Computed values

When a Cd dopant on an Au site (Cd_Au) in CaAuBi [No. 36] (1 out of 8) is calculated with r²SCAN, the avg. dopant–NN distance (7 neighbors) is 3.112 Å.
When a Sc dopant on a Nb site (Sc_Nb) (7-fold site) in Nb5Te4 [No. 87] (1 out of 15) is calculated with r²SCAN (remark: doubtful: the cells may differ in a second way, such as a distortion that only some of them made, so their differences needn't come from the stated change), the avg. dopant–NN distance (7 neighbors) is 2.975 Å.
We ran r²SCAN on an Al dopant on a Mn site (Al_Mn) in MnCrF5 [No. 15] (1 out of 4) (remark: doubtful: the result may have an error that comes from the set-up or the analysis) and found that its avg. dopant–NN distance (7 neighbors) is 2.114 Å.
When Co substituting for Fe in FeSbSe [P21/c] (1 in 12) is calculated with r²SCAN (remark: doubtful: the cells may differ in a second way, such as a distortion that only some of them made, so their differences needn't come from the stated change), the avg. dopant–NN distance (7 neighbors) is 2.576 Å.
We ran r²SCAN on a Lu dopant on a Ba site (Lu_Ba) in high-temperature BaSiO3 (x_Lu = 12.5%) and found that its avg. dopant–NN distance (7 neighbors) is 2.437 Å and its change in cell volume per atom is -1.083 %.